Computed values

Formula	Space group	System	Theory	Remark	Result
amorphous SiO2 film surface with an areal OH density of 4.1/nm²	-	reaction [C4H10O2Si]H* + HfCl4 → [C4H10O2Si]HfCl3* + HCl at a full inhibitor layer of butyltrihydroxysilane (bound by Si(nBu)(OH)3 + H* → SiC4H11O2* + H2O; 2.8 per nm²), lateral cell area 1.45 nm², under 10 Pa of gas	transition-state theory on HSE06-D3(BJ)//r2SCAN+rVV10	not checked against measurements; one patch of a glass that a learned potential made; the slab has a lower form; with estimated vibrations	log10 of the net rate per site in s⁻¹ at 150 °C, ignoring competing reactions 3.7; log10 of the net rate per site in s⁻¹ at 250 °C, ignoring competing reactions 4.1; log10 of the net rate per site in s⁻¹ at 350 °C, ignoring competing reactions 4.1
diamond cubic silicon	Fd-3m, No. 227	C-vacancy complex (C_Si–V_Si), N↑ − N↓ equivalent to 0 μB at q = 0 and 1 μB at q = -1	r2SCAN + one-dimensional multiphonon theory with HSE06 coupling	the spin is unsure; may be a broken-symmetry spin state; from an extrapolated curve; other routes probably dominate; such values missed their lab check badly, and real capture can be far faster	direct NMP hole capture cross section, 300 K, charge state -1 1.3e-16 cm²
C–La pair (neutral atoms, isolated)	-	b = 0 trajectory on the lowest electronic state found, as a function of relative translational energy	scalar-relativistic CCSD(T)	not checked against measurements	turning-point distance for a collision energy of 1 eV 1.466 angstrom; turning-point distance for a collision energy of 3 eV 1.413 angstrom; turning-point distance for a collision energy of 10 eV 1.293 angstrom; turning-point distance for a collision energy of 100 eV 0.888 angstrom; turning-point distance for a collision energy of 300 eV 0.654 angstrom; turning-point distance for a collision energy of 1000 eV 0.4392 angstrom
hydroxylated monoclinic ZrO2(-111), with 4.5 bridging OH per nm²	-	surface O atom (bonded to H and Zr, and to C of the adsorbate; 0.7 Å above the adsorbate-free surface's top heavy atom) beside intact adsorbed hexafluoroacetylacetone (enol), coverage 0.75 per nm²	r2SCAN+rVV10	at best metastable, as a reacted form is lower; a bond of the surface opens	d(O–H) 0.97 angstrom; d(O–Zr) 2.42 angstrom; O(surface)-C(adsorbate) bond distance 1.47 angstrom
Ruddlesden-Popper Sr2TiO4	-	(001) film at +0.5% biaxial strain, space group I4/mmm, the ideal Ruddlesden-Popper cell's axes a ≤ b	PBEsol on r2SCAN+rVV10 geometries	not checked against measurements	⟨Z*_aa⟩ of O -2.93 e; mean Born effective charge Z*_bb of O -2.93 e; mean O Born charge Z* parallel to the c axis -2.66 e
gaseous LiBr	-	name: lithium bromide	ωB97X-D3(BJ)	-	Li–Br separation 2.170 angstrom
CsCl-type RhAl(110) with one adsorbed H atom per cell	-	100 Å² surface cell	r2SCAN	not checked against measurements; a wider cell would probably scatter more	share of surface-reflected electrons that conserve k∥ 0.99; fraction of electrons reflected into a different band 0.03
Mo (molybdenum)	Im-3m, No. 229	under uniaxial tension along [100], all other stress components relaxed	r2SCAN	-	bond length d of the most stretched Mo–Mo pair at a tensile strain of 12.5% 3.545 angstrom; bond length d of the most stretched Mo–Mo pair at a tensile strain of 15% 3.624 angstrom
a-Si3N4 with an areal density of 4.3 per nm² for NH2 and 4.3 per nm² for NH	-	reaction C5H9O2* + H* → tBuCOOH at a full inhibitor layer of pivalic acid (bound by tBuCOOH + NH2* → C5H9O2* + NH3; 3.4 per nm²), 1.16 nm² surface unit cell	transition-state theory on HSE06-D3(BJ)//r2SCAN+rVV10	r2SCAN+rVV10 missed its lab check on layers' densities and losses; a higher saddle may lie on the way; its edge-sharing tetrahedra may be unusually reactive; one patch of a glass that a learned potential made; the slab has a lower form	Arrhenius activation energy for the forward reaction (250 °C) 3.14 eV; log10 of the forward rate constant in s⁻¹ at 250 °C -16.7; log10(k_rev/s⁻¹) at 250 °C -0.2
Ni2Si	Pnma	r2SCAN structure, axes b < a < c	r2SCAN	-	average carrier speed at the Fermi level 4.56 ×10⁵ m/s
gaseous MoCp(CO)⁻	-	quintet, anion of: carbonyl(cyclopentadienyl)molybdenum	ωB97X-D3(BJ)	a ground state's spin is unsure	zero-point energy correction 2.463 eV
CdTe (cadmium telluride)	F-43m, No. 216	Li substituting for Cd at the (111) coherent twin boundary, rotation twin, q = -1	PBEsol on r2SCAN geometries	not checked against measurements	dopant segregation energy at the site closest to the fault plane, taken from the side of the polar fault with the lower dopant energy, negative values meaning segregation is favored 0.003 eV; dopant segregation energy at the most favorable site near the fault, taken from the side of the polar fault with the lower dopant energy, negative values meaning segregation is favored 0.000 eV